DFT results

r2SCAN+rVV10 gives Mg-doped wurtzite Al0.75Sc0.25N with 6.25% cation substitution and compensating N vacancies on 2.08% of N sites (stress-free, one quasi-random Al33Sc12Mg3N47 cell, uniform polarization reversal through the layered hexagonal structure) (remark: not checked against measurements) an activation barrier for ferroelectric switching of 90.4 meV per formula unit and an E_reversed − E_initial (dopants fixed in place) of 9.1 meV per formula unit.

HSE06 ΔSCF gives a Si atom (bonded to 4 O at 1.61 to 1.64 Å; 6.1 Å into the amorphous SiO2 from the interface at the Si face (0001) of 4H-SiC) in a stack of nitrided SiO2/4H-SiC (polar faces) (remark: atoms' shifts narrowly missed their lab check; one small model of the interface; the frozen core made Si's shifts 12% too large in test molecules; includes this model's interface dipole) a ΔBE(Si 2p) vs. the 4H-SiC interior mean of 2.79 eV.

RPBE//r2SCAN+rVV10 gives HfCl4 adsorbed on clean Ru(0001) (1.01 nm² cell) (remark: not checked against measurements) a molecular ΔE_ads (negative for binding) of -0.60 eV.

transition-state theory on rev-vdW-DF2//r2SCAN+rVV10 (no better than guessing on published processes) gives the initial uptake of bis(cyclopentadienyl)dihydridomolybdenum after the inhibitor acetylacetone (enol) (100 Pa; a full layer wherever it stays) on bare W(110) vs. amorphous Si3N4 (4.3 nm⁻² NH2, 4.3 nm⁻² NH) (precursor at 10 Pa) (remark: this method missed its lab check on sticking probabilities; first steps on ideal surfaces, not a film's selectivity; one patch of a glass that a learned potential made; the slab has a lower form; this approach missed its lab check on selectivity; uptake on W(110) may be too high) an orders of magnitude by which uptake on W(110) is faster than on Si3N4 at 150 °C of -9.1, an orders of magnitude by which uptake on W(110) is faster than on Si3N4 at 250 °C of -7.3 and an orders of magnitude by which uptake on W(110) is faster than on Si3N4 at 350 °C of -6.0.

DFT-r2SCAN predicts that an O atom (bonded to 1 In and 3 Zn at 1.92 to 2.07 Å) in amorphous In-Ga-Zn oxide (In:Ga:Zn = 2:1:2) (defect-free, quenched sample 1) (remark: such values missed their lab check; a learned potential made the glass; the sign means little, as η is near 1) has a ¹⁷O quadrupole coupling constant (C_Q) of -1.50 MHz and a η (EFG) of 0.91.

DFT-HSE06 predicts that near-interface V_O, SiO2 on the polar faces of GaN (3.6 Å into the amorphous SiO2 from interface 1, the Ga face, (0001), of GaN against SiO2, at a site bonded to 2 Si) (remark: one site in one model) has a net spin moment of the cell at charge +1 of 1 Bohr magnetons, a shortest Si-Si distance across the vacancy in charge state +1 of 4.97 Å and a Hirshfeld spin on the main spin-bearing atom, Si, q = +1 of 0.64 Bohr magnetons.

B2GP-PLYP-D3(BJ)//ωB97X-D3(BJ) predicts that gaseous MoO2(OMe)2 (name: dimethoxodioxomolybdenum) (remark: not checked against measurements) has an AIE of 10.30 eV, an electron affinity (vertical) of -0.36 eV, an EA_ad of 1.09 eV and a VDE of the anion of 1.84 eV.

ωB97M-V//PBE0-D3(BJ) predicts that the gas-phase reaction ZnMe(NEt2) → Zn(NEt2) + Me (remark: this method missed its lab check) has a bond-breaking enthalpy at 298 K of 324.4 kJ mol⁻¹, a Gibbs free energy change of the reaction at 298 K and 1 bar of 279 kJ mol⁻¹, a Gibbs free energy change of the reaction at 500 K and 1 bar of 246 kJ mol⁻¹ and a Gibbs free energy change of the reaction at 700 K and 1 bar of 213 kJ mol⁻¹.

scalar-relativistic Hartree-Fock gives an isolated neutral C–Fe atom pair (lowest electronic state found, relative to the separate atoms) (remark: not checked against measurements) an interatomic potential energy U(r) at r = 0.1 Å of 11123.0 eV, an interatomic potential energy U(r) at r = 0.125 Å of 7758.6 eV, an interatomic potential energy U(r) at r = 0.15 Å of 5658.7 eV, an interatomic potential energy U(r) at r = 0.2 Å of 3244.6 eV, an interatomic potential energy U(r) at r = 0.25 Å of 1997.1 eV and an interatomic potential energy U(r) at r = 0.3 Å of 1306.8 eV.

r2SCAN+rVV10 gives the reaction C6H9* + H2O → hexyne + OH* at a full inhibitor layer of 3-hexyne (bound by hexyne → C6H9* + ½ H2; 2.7 per nm²) on clean Cu(111) (1.48 nm² cell) a Bader partial charge on the reacting O atom in the transition-state structure of -1.15 e and a Bader partial charge on the reacting H atom in the transition-state structure of 0.46 e.

rev-vdW-DF2//PBE0-D3(BJ) gives the gas-phase reaction Si(CH3)3(N(C(CH3)(NCH3))(CH3)) → Si(CH3)(N(C(CH3)(NCH3))(CH3)) + C2H6 (remark: not checked against measurements) a molar reaction enthalpy at 298 K of 136.2 kJ mol⁻¹.

B2GP-PLYP-D3(BJ)//ωB97X-D3(BJ) predicts that the reaction POF2(g) + e⁻ → PF2⁺(g) + O⁻(g) + e⁻ (remark: not checked against measurements) has a thermochemical onset at 0 K of 12.56 eV.

transition-state theory on rev-vdW-DF2//r2SCAN+rVV10 predicts that the reaction [C4H9O3P]H* + HfCl4 → [C4H9O3P]HfCl3* + HCl at a full inhibitor layer of butylphosphonic acid (bound by BuPO3H2 + OH* → PC4H10O3* + H2O; 3.4 per nm²), less one molecule per cell, on amorphous MoO3 surface bearing 4.1 OH groups per square nanometer, a model of the native oxide on Mo metal (1.46 nm² cell, gas at 10 Pa) (remark: not checked against measurements; a structure isn't fully relaxed; from a constrained structure, not a true saddle; one patch of a glass that a learned potential made; the reference layer relaxed to a lower form; with estimated vibrations) has a base-10 logarithm of the per-site net rate in s⁻¹ at 150 °C, assuming no competing reactions of 4.1, a base-10 logarithm of the per-site net rate in s⁻¹ at 250 °C, assuming no competing reactions of 4.0 and a base-10 logarithm of the per-site net rate in s⁻¹ at 350 °C, assuming no competing reactions of 3.6.

RPBE-D3//r2SCAN+rVV10 predicts that H2O2 adsorbed on H-terminated 4H-SiC(0001), with one H on each top Si atom (coverage 1.02 per nm², reacted: split into OH (with H from the surface, on Si) and OH2 (unbound), 1 O-O and 1 O-H bonds opened and 1 O-H bond formed) (remark: not checked against measurements; other products may be lower) has a reactive adsorption energy relative to the gas-phase molecule (negative = exothermic) of -4.55 eV.

rev-vdW-DF2 predicts that scission of surface-bound CCC into surface-bound C2 and a carbon adatom on Ir(211) (remark: this method missed its lab check; the barrier may be too low, as DFT didn't follow the whole path) has an activation energy (Ea) relative to the adsorbed reactant state of 1.30 eV.

DFT-HSE06 predicts that intralayer interstitial Fe in free-standing monolayer WS2 (2H phase) (remark: a further charge may be stable) has a stable defect charge q (EF = midgap) of 1 e, a most positive stable charge state of 1 e and a lower end of the range of stable charges of -1 e.